Formula & Space group & Case & Theory & Remark & Result \\
\hline
triclinic CuSc$_{3}$O$_{6}$ & P-1 & (010) biaxial strain, ε$_{∥}$ = +3%, ε$_{⊥}$ = 0 & DFT-PBEsol & - & minimum optical phonon frequency ω$_{min}$ at the Γ point (imaginary modes negative) 144.9 cm-1 \\
tetragonal Sb$_{3}$Al$_{2}$N$_{5}$ & I-4m2 & - & TASK & - & theoretical band gap E$_{g}$ 0.00 eV \\
Al7As5Sb2 & R3m & - & vdW-DF3-opt2 & - & hole conductivity effective mass (directional harmonic mean) 0.280 m_e \\
HfWSi & Pnma & - & DFT-r2SCAN & - & Debye temperature from elastic constants 390.2 K \\
orthorhombic Ge$_{7}$C & Amm2 & - & GFN1-xTB (tight binding) & - & minimum optical phonon frequency ω$_{min}$ at the Γ point (imaginary modes negative) -95.85 cm-1 \\
TiIrP & F-43m & at 2 GPa & DFT-HSE06 & - & cell volume per atom 15.7 Å^3/atom \\
tetragonal IrLaCa$_{2}$Ba & P4/mmm & - & DFT-r2SCAN & - & c-axis resistivity–mean free path product 24.78 10⁻¹⁶ Ω m² \\
cubic LaBa$_{3}$ & Fm-3m & - & DFT-HSE06 & - & minimum optical phonon frequency ω$_{min}$ at the Γ point (imaginary modes negative) 60.93 cm-1 \\
rhombohedral Zn$_{3}$Mg$_{2}$Se$_{2}$Te$_{3}$ & R3m & - & DFT-HSE06 & - & cell volume per atom 28.2 Å^3/atom \\
cubic AlIrHfSr & F-43m & - & HSE03 & - & effective mass of electrons 0.73 m_e \\
tetragonal ZnSiN$_{2}$ (zinc silicon nitride) & I-42d & (110) biaxial strain, ε = +1% & PET-MAD-S 1.6 (machine-learned potential) & - & cell volume per atom 10.4 Å^3/atom \\
trigonal HgAcO$_{6}$I & P312 & (0001) biaxial strain, ε$_{∥}$ = +3%, ε$_{⊥}$ = 0 & MACE-MPA-0 (machine-learned potential) & - & E(ε) − E(0) 22.18 meV atom⁻¹; avg. in-plane stress (+ = tension) 6.833 GPa \\
hexagonal Ca$_{3}$NBi & P6$_{3}$/mmc & - & GW (G0W0@r²SCAN) & - & theoretical band gap E$_{g}$ 0.98 eV \\
monoclinic Au$_{2}$K$_{2}$ICl$_{3}$ & Cm & - & DFT-PBEsol & doubtful: the cell and its end members may not have kept one structure & energy relative to the composition-weighted average of KAuCl$_{2}$ and KAuI$_{2}$ in their R-3m forms 0.419 meV atom⁻¹ \\
rhombohedral GaAg$_{2}$NaCl$_{6}$ & R3 & - & PET-OMat-S (machine-learned potential) & - & K$_{0}$ 28 GPa \\
trigonal RuMo$_{2}$TiN$_{4}$ & P-3m1 & - & r²SCAN+SOC & - & ΔH$_{f}$ -0.56 eV per atom \\
orthorhombic NbTaAl$_{2}$O$_{8}$ & Immm & - & SG4 & doubtful: it includes the strain energy of another functional's geometry & energy relative to the composition-weighted average of AlNbO$_{4}$ and AlTaO$_{4}$ in their Cmmm forms 0.236 meV atom⁻¹ \\
tetragonal PtIrMo$_{6}$ & P4/mmm & - & PET-MAD-S 1.6 (machine-learned potential) & - & ΔH$_{f}$ 0.00 eV per atom \\
Sr3CaGa2 & P4/mmm & - & DFT-r2SCAN & - & cell volume per atom 35.5 Å^3/atom \\
half-Heusler IrTiSb & - & - & DFT-r2SCAN & - & minimum optical phonon frequency ω$_{min}$ at the Γ point (imaginary modes negative) 192.6 cm-1 \\
tetragonal Pb$_{2}$La$_{4}$Ca$_{2}$ON & I4/mmm & - & TPSS & - & density of electronic states g(E) within roughly 0.2 eV on either side of the Fermi level 0.672 states/eV per atom \\
monoclinic BeCdSSe & Cm & - & DFT-r2SCAN & without LO-TO splitting & ω$_{max}$(Γ) 519 cm-1 \\
Ta2Mo4C3N3 & P3m1 & - & DFT-PBEsol & - & elastic modulus C$_{33}$ 663.2 GPa; elastic modulus C$_{44}$ 156.4 GPa; VRH Poisson's ratio 0.283; longitudinal wave velocity of the polycrystalline aggregate 7.334 km s⁻¹; polycrystalline transverse sound velocity 4.034 km s⁻¹; Debye temperature from elastic constants 618.3 K \\
Ta3TiW4 & P4/mmm & - & DFT-PBEsol & - & density of electronic states g(E) within roughly 0.2 eV on either side of the Fermi level 0.946 states/eV per atom; polycrystalline shear modulus in the Voigt-Reuss-Hill approximation 68.93 GPa; Young's modulus (Voigt–Reuss–Hill average) 189.1 GPa; elastic modulus C$_{11}$ 354.9 GPa; elastic modulus C$_{12}$ 190.4 GPa; elastic modulus C$_{13}$ 194.3 GPa \\